{"formula": "In3 S4", "sg": "I4_1/amd", "case": "substitutional tin impurity at the indium site (6-fold site), 1 in 12", "xc": "rev-vdW-DF2", "remark": "doubtful: it includes the strain energy of another functional's geometry", "substitution energy [eV]": 0.26}
{"formula": "tetragonal tungsten trioxide", "sg": "P4/ncc", "case": "substitutional silver impurity at the tungsten site, 1 in 8", "xc": "HSE", "remark": "doubtful: the cell isn't fully relaxed", "substitution energy [eV]": 16.37}
{"formula": "Co1 Hf1 In1 Rh1", "sg": "I-4m2", "case": "substitutional palladium impurity at the rhodium site, 1 in 8", "xc": "r²SCAN", "substitution energy [eV]": 0.33}
{"formula": "Hf2 Rh1 Ru1", "sg": "Fm-3m", "case": "substitutional silver impurity at the rhodium site, 1 in 8", "xc": "r²SCAN", "substitution energy [eV]": 2.11}
{"formula": "Ca2Pd9Bi", "sg": "P4/mmm", "case": "Zn substituting for Pd (site 1 of 4), 1 in 18", "xc": "WC", "remark": "doubtful: it includes the strain energy of another functional's geometry", "substitution energy [eV]": -0.22}
{"formula": "Au1 Co2 S4", "sg": "I4_1/amd", "case": "substitutional copper impurity at the gold site, 1 in 4", "xc": "r2SCAN+rVV10", "substitution energy [eV]": -0.88}
{"formula": "Ru1 Zr5", "sg": "C2/m", "case": "substitutional titanium impurity at the zirconium site (13-fold site), 1 in 30", "xc": "PET-MAD-S 1.6 (machine-learned potential)", "substitution energy [eV]": 0.19}
{"formula": "Ga1 Rh2 V1", "sg": "P4/mmm", "case": "substitutional ruthenium impurity at the rhodium site, 1 in 16", "xc": "PET-OMAD-S (machine-learned potential)", "substitution energy [eV]": 0.50}